First-principles data

Within PBEsol, orthorhombic Ni-Ag-In compound NiAgIn$_2$(100) surface in Imm2 (8.8 Å film) is found to have a density of states N(E) averaged over approximately E$_F$ ± 0.2 eV of 0.458 states/eV per atom.